DFT results

We ran HISS on Hf4AlP(100) surface (No. 97) (d_slab = 16.3 Å) and found that its theoretical band gap is 0.0 eV. We ran hybrid DFT (HSE06) on InGa3AsBi3 (No. 38) and found that its theoretical band gap is 0.0 eV. When an ultrathin sheet of tin sesquiselenide (Sn2Se3) (No. 166) (3-layer) is calculated with PBEsol+D3(BJ), the theoretical band gap is 0.0 eV. We ran DFT (r2SCAN) on SrAu2Ga2Sn(11-20) surface (No. 164) (d_slab = 4.5 Å) and found that its theoretical band gap is 0.0 eV. We ran AM05 on Ag2Al(110) surface (No. 129) (d_slab = 8.1 Å) and found that its theoretical band gap is 0.0 eV. We ran PBEsol+SOC on SmMoO4 (I41/amd) and found that its theoretical band gap is 0.0 eV. When ordered W0.5Mo0.5SeTe (No. 12) is calculated with HSE06+D3(BJ), the theoretical band gap is 1.0 eV. When a thin (001)-oriented layer of Co2Ni (≈10-Å-thick layer, film plane {100} in the underlying cubic frame) is calculated with HSEsol, the theoretical band gap is 0.0 eV. When V3GaC(110) surface (No. 63) (d_slab = 5.7 Å) is calculated with hybrid DFT (HSE06), the theoretical band gap is 0.0 eV. We ran AM05 on hafnium monosilicide (HfSi) (No. 225) and found that its theoretical band gap is 0.0 eV. We ran hybrid DFT (HSE06) on ordered PtGe0.5Sn0.5(100) surface (No. 59) (d_slab = 11.9 Å) and found that its theoretical band gap is 0.0 eV. When YScSe2 (No. 164) is calculated with HISS, the theoretical band gap is 0.0 eV.